Computed values

formula, space group, theory, result
Au1 Ca2 Sn1, Fm-3m, DFT-r2SCAN, Im ε_inter at ħω = 3 eV 5.9; Im ε_inter at ħω = 5 eV 3.3
Ag1 Zn16 Zr2, R3m, DFT-r2SCAN, Im ε_inter at ħω = 3 eV 28; Im ε_inter at ħω = 5 eV 6.9
Pd2Pt2Cu3, C2/m, DFT-r2SCAN, Im ε_inter at ħω = 0.5 eV 116; Im ε_inter at ħω = 0.75 eV 91; Im ε_inter at ħω = 1 eV 58; Im ε_inter at ħω = 1.25 eV 40; Im ε_inter at ħω = 1.5 eV 30; Im ε_inter at ħω = 2 eV 19
Sr2AgAu3Zn4, P-4m2, DFT-r2SCAN, Im ε_inter at ħω = 3 eV 4.7; Im ε_inter at ħω = 5 eV 4.8
Au3 Sr5, I4/mcm, DFT-r2SCAN, Im ε_inter at ħω = 3 eV 1.4; Im ε_inter at ħω = 5 eV 4.6
ordered Y2Mg0.5Zn0.5Ru, R-3m, DFT-r2SCAN, Im ε_inter at ħω = 3 eV 12; Im ε_inter at ħω = 5 eV 8.5
Au2 Nb2 Pt1, Immm, DFT-r2SCAN, Im ε_inter at ħω = 0.5 eV 61; Im ε_inter at ħω = 0.75 eV 47; Im ε_inter at ħω = 1 eV 41; Im ε_inter at ħω = 1.25 eV 40; Im ε_inter at ħω = 1.5 eV 32; Im ε_inter at ħω = 2 eV 24
B2 Ir1 Mo2, P4/mbm, DFT-r2SCAN, Im ε_inter at ħω = 0.5 eV 29; Im ε_inter at ħω = 0.75 eV 63; Im ε_inter at ħω = 1 eV 44; Im ε_inter at ħω = 1.25 eV 33; Im ε_inter at ħω = 1.5 eV 28; Im ε_inter at ħω = 2 eV 26
Mo3 Pt1 Ta4, Pmmm, DFT-r2SCAN, Im ε_inter at ħω = 3 eV 17; Im ε_inter at ħω = 5 eV 16
ScPd4Pt, Cmmm, DFT-r2SCAN, Im ε_inter at ħω = 3 eV 15; Im ε_inter at ħω = 5 eV 6.8
Ag1 In1 Pd1 Sr1, R3m, DFT-r2SCAN, Im ε_inter at ħω = 0.5 eV 56; Im ε_inter at ħω = 0.75 eV 16; Im ε_inter at ħω = 1 eV 13; Im ε_inter at ħω = 1.25 eV 7.6; Im ε_inter at ħω = 1.5 eV 5.0; Im ε_inter at ħω = 2 eV 3.1
ScCuGe, Pnma, DFT-r2SCAN, Im ε_inter at ħω = 0.5 eV 21; Im ε_inter at ħω = 0.75 eV 25; Im ε_inter at ħω = 1 eV 26; Im ε_inter at ħω = 1.25 eV 26; Im ε_inter at ħω = 1.5 eV 27; Im ε_inter at ħω = 2 eV 22
Ru3 Sc1 Ta2, P4/mmm, DFT-r2SCAN, Im ε_inter at ħω = 0.5 eV 55; Im ε_inter at ħω = 0.75 eV 42; Im ε_inter at ħω = 1 eV 31; Im ε_inter at ħω = 1.25 eV 26; Im ε_inter at ħω = 1.5 eV 22; Im ε_inter at ħω = 2 eV 22
Hf1 Y1 Zn4, Pmmm, DFT-r2SCAN, Im ε_inter at ħω = 0.5 eV 72; Im ε_inter at ħω = 0.75 eV 24; Im ε_inter at ħω = 1 eV 18; Im ε_inter at ħω = 1.25 eV 22; Im ε_inter at ħω = 1.5 eV 21; Im ε_inter at ħω = 2 eV 14
As1 Au1 Te2, P4/mmm, r²SCAN+rVV10, Im ε_inter at ħω = 0.5 eV 110; Im ε_inter at ħω = 0.75 eV 80; Im ε_inter at ħω = 1 eV 35; Im ε_inter at ħω = 1.25 eV 19; Im ε_inter at ħω = 1.5 eV 10; Im ε_inter at ħω = 2 eV 18
ordered Ba0.5Sr0.5RuSi, P4mm, r²SCAN+rVV10, Im ε_inter at ħω = 0.5 eV 37; Im ε_inter at ħω = 0.75 eV 31; Im ε_inter at ħω = 1 eV 20; Im ε_inter at ħω = 1.25 eV 13; Im ε_inter at ħω = 1.5 eV 9.1; Im ε_inter at ħω = 2 eV 8.7
Ni1 Rh2 W1, Pmmn, DFT-r2SCAN, Im ε_inter at ħω = 0.5 eV 72; Im ε_inter at ħω = 0.75 eV 57; Im ε_inter at ħω = 1 eV 53; Im ε_inter at ħω = 1.25 eV 42; Im ε_inter at ħω = 1.5 eV 35; Im ε_inter at ħω = 2 eV 38
La5 P1 Te5, C2/m, r²SCAN+rVV10, Im ε_inter at ħω = 3 eV 5.5; Im ε_inter at ħω = 5 eV 8.2
ordered Zr0.5Ti0.5In0.5Al0.5, P4mm, DFT-r2SCAN, Im ε_inter at ħω = 0.5 eV 44; Im ε_inter at ħω = 0.75 eV 38; Im ε_inter at ħω = 1 eV 32; Im ε_inter at ħω = 1.25 eV 25; Im ε_inter at ħω = 1.5 eV 20; Im ε_inter at ħω = 2 eV 16
Cu2 Hf3 Zn3, P-62m, DFT-r2SCAN, Im ε_inter at ħω = 0.5 eV 56; Im ε_inter at ħω = 0.75 eV 32; Im ε_inter at ħω = 1 eV 20; Im ε_inter at ħω = 1.25 eV 25; Im ε_inter at ħω = 1.5 eV 28; Im ε_inter at ħω = 2 eV 23
ordered Y3PtSe1.5S0.5, C2/m, DFT-r2SCAN, Im ε_inter at ħω = 3 eV 4.1; Im ε_inter at ħω = 5 eV 6.8
Si2 Y3, P4/mbm, DFT-r2SCAN, Im ε_inter at ħω = 3 eV 10; Im ε_inter at ħω = 5 eV 9.2
Au1 Ga1 Mg1, Pnma, DFT-r2SCAN, Im ε_inter at ħω = 0.5 eV 84; Im ε_inter at ħω = 0.75 eV 74; Im ε_inter at ħω = 1 eV 40; Im ε_inter at ħω = 1.25 eV 36; Im ε_inter at ħω = 1.5 eV 24; Im ε_inter at ħω = 2 eV 13
Ru2 Sc3 Zn1, P4/mmm, DFT-r2SCAN, Im ε_inter at ħω = 0.5 eV 50; Im ε_inter at ħω = 0.75 eV 15; Im ε_inter at ħω = 1 eV 7.7; Im ε_inter at ħω = 1.25 eV 10; Im ε_inter at ħω = 1.5 eV 10; Im ε_inter at ħω = 2 eV 14